At the SCAN+rVV10 level, Hf5ZrO6 (space group No. 174) shows a D(E) averaged from about 0.4 eV below to about 0.4 eV above E_F of 0.041 states/eV per atom and a mixing energy relative to ZrO and HfO in the P-62m structure of -1.797 meV/atom.
According to N12, Ta2Ga (space group No. 139) has a D(E) averaged from about 0.4 eV below to about 0.4 eV above E_F of 0.801 states/eV per atom.
At the LDA level, the neutral H interstitial in YCo4Ga8 (space group No. 139) (26-site supercell) shows a D(E) averaged from about 0.4 eV below to about 0.4 eV above E_F of 0.654 states/eV per atom.
According to r²SCAN, a neutral Nb vacancy in TaNbCu2Al2 (space group Amm2) (36-atom cell) (remark: doubtful: the average over energy may be far from the value at the Fermi level itself, and can even change the other way) has a D(E) averaged from about 0.4 eV below to about 0.4 eV above E_F of 0.542 states/eV per atom.
According to TPSS, Y4HfN5 (space group I4/m) has a D(E) averaged from about 0.4 eV below to about 0.4 eV above E_F of 0.138 states/eV per atom.
According to PBEsol, a neutral missing Si atom (next to 2 Ge, 3 Si and 5 W) in W3MoGe2Si6 (space group No. 6) (24-site supercell) has a D(E) averaged from about 0.4 eV below to about 0.4 eV above E_F of 0.367 states/eV per atom.
According to PBEsol, a neutral Ta-on-Nb antisite in TaNb4Ge3 (space group No. 15) (32-site supercell) has a D(E) averaged from about 0.4 eV below to about 0.4 eV above E_F of 0.544 states/eV per atom.
According to LDA, MoNi8 (space group No. 139) has a D(E) averaged from about 0.4 eV below to about 0.4 eV above E_F of 1.272 states/eV per atom.